Simulation summary

Hf3Ta4C7 (space group P1), neutral carbon vacancy (site 5 of 7), supercell of 42 atoms by r²SCAN => mean radial shift ⟨Δr⟩ of the defect's first neighbours (negative if inward) 0.086 Å, largest displacement of a host atom 0.087 Å
YRhGe (space group Pnma), (110) face, 5.4 Å thick film by r2SCAN+SOC => vacuum work function 3.5 eV